First-principles data

Te2O2I7Br (space group P1) by r²SCAN+rVV10 → bulk elastic modulus 11 GPa
ordered Na0.5Li0.5TaS2 (space group P-3m1) by LDA+SOC → calculated energy gap 0.6 eV
LaAu2ZnGa (space group I-4m2) by vdW-DF-cx (remark: doubtful: it relaxed to a cell whose proportions differ from the given one's by over 8%; without LO-TO splitting) → highest Γ-point phonon frequency 183 cm^-1
HfPtPdCu (space group I-4m2) by r²SCAN+rVV10 → D(E) averaged from about 0.2 eV below to about 0.2 eV above E_F 0.343 states/eV per atom, ⟨v_F⟩ 5.850 10⁵ m/s
SnPtS2Se2 (space group C2/m), ε_[001] = +1.6%, uniaxial by MGGAC → calculated minimum direct band gap 1.500 eV
Sr2MgP2 (space group Cmc21) by DFT (r2SCAN) → electron effective mass 0.39 m₀
Ba2Au3Si (space group Pmm2) by PET-MAD-S 1.6 (machine-learned potential) → average volume per atom 28 Å³ per atom
antiperovskite La3InO (space group Pm-3m) by mBEEF → average volume per atom 26 Å³ per atom
Be4CdS5 (space group I-4m2) by DFT (r2SCAN) (remark: doubtful) → electron effective mass 0.44 m₀
RbMgAsBr3Cl3 (space group P1) by DFT (LDA) → average volume per atom 30 Å³ per atom
BaSn2Te3 (space group P-3m1) by DFT (r2SCAN) → directionally averaged hole effective mass (harmonic mean) 0.201 m₀
Sc4GaC2Sb (space group P-6m2) by MACE-MPA-0 (machine-learned potential) → ΔE_f -0.7 eV per atom
Ce2PdZnO6 (space group R-3) by MACE-MPA-0+D3(BJ) (machine-learned potential) → lowest optical phonon frequency at Γ (imaginary shown as negative) 91.59 cm^-1
ZrIn2Ga (space group I4/mmm), at 1 gigapascals by DFT (r2SCAN) → D(E) averaged from about 0.2 eV below to about 0.2 eV above E_F 0.275 states/eV per atom, ⟨v_F⟩ 7.958 10⁵ m/s
TaPdRhAl (space group I4/mmm) by optB88-vdW → D(E) averaged from about 0.4 eV below to about 0.4 eV above E_F 0.459 states/eV per atom, enthalpy of mixing ΔH_mix from the P4/mmm end members TaRh2Al and TaPd2Al -6.588 meV per atom
NbOs3 (space group Pm-3m) by DFT (r2SCAN) → density 18.49 g/cc, mean nearest-neighbour (NN) spacing 2.762 angstrom, cell length a 3.906 angstrom, average distance from the Os site to its 12 nearest neighbors 2.762 angstrom
Ti2RuCu (space group Fm-3m) by BEEF-vdW → average volume per atom 15 Å³ per atom
ScPdSi (space group P63/mmc), on the lattice of LaPdSi by DFT (LDA) → D(E) averaged from about 0.2 eV below to about 0.2 eV above E_F 0.916 states/eV per atom
ZrTi2AlB (space group P4/mmm) by HSEsol → second-order elastic constant C33 349.8 GPa, second-order elastic constant C44 83.23 GPa, Poisson's ratio (Voigt–Reuss–Hill average) 0.194, v_L (polycrystal) 7.949 km/s, transverse acoustic velocity v_T in polycrystalline form 4.898 km/s, θ_D from the mean sound velocity 633.8 K
AuMgBi (space group F-43m), at 3 gigapascals by hybrid DFT (HSE06) → average volume per atom 24 Å³ per atom
ordered Sn0.25Si0.75O2 (space group P2/m) by PET-OMat-S (machine-learned potential) → directionally averaged lattice thermal conductivity κ_L at 300 K 23.83 W/(m K), average lattice thermal conductivity of the isotopically pure crystal at 300 K 24.47 W/(m K)
Hf4AgCu (space group P4/mmm) by BLYP (remark: doubtful: it includes the strain energy of another functional's geometry) → ΔE_f -0.1 eV per atom
RbScCdBr6 (space group P312) by N12-SX → calculated energy gap 4.2 eV
Mo2Ti3Mn (space group R-3m), using the Ta2Ti3Mn cell parameters by hybrid DFT (HSE06) (remark: without LO-TO splitting) → highest Γ-point phonon frequency 390 cm^-1
PbGe2Br6 (space group C2/m) by GW (G₀W₀@HSE06) → calculated energy gap 3.5 eV
ordered HgS0.25Te0.75 (space group Pmm2) by r²SCAN+D3(BJ)-ATM → ΔE_f -0.2 eV per atom
ordered Sn0.5Si0.5 (space group Cm) by HISS → calculated energy gap 1.1 eV
ZrPt2SSe5 (space group P3m1) by r²SCAN+D3(BJ) → average volume per atom 22 Å³ per atom
V6C3N2 (space group C2/m) by DFT-PBEsol → ρ(300 K) 37 μΩ-cm
Si5CGe4 (space group I-4m2), at 6 gigapascals by HSE12s → D(E) averaged from about 0.2 eV below to about 0.2 eV above E_F 0.018 states/eV per atom
In2AlP2N (space group Cm) by optB86b-vdW (remark: doubtful: the gap is so narrow that the bands may be crossed or inverted) → calculated energy gap 0.1 eV
Ge5HfN8 (space group R-3m) by PET-MAD-S 1.6 (machine-learned potential) (remark: without LO-TO splitting) → highest Γ-point phonon frequency 876 cm^-1